crystal, space group, method, remark, excess enthalpy over a mechanical mixture of R3 NaScTi2O6 and R3 NaScSn2O6 [meV atom⁻¹]
Na2O12Sc2Sn3Ti, #146, vdW-DF3-opt2, doubtful: it includes the strain energy of another functional's geometry, 3.573
NaScTiSnO6, R3, MACE-MPA-0 (machine-learned potential), -, -3.853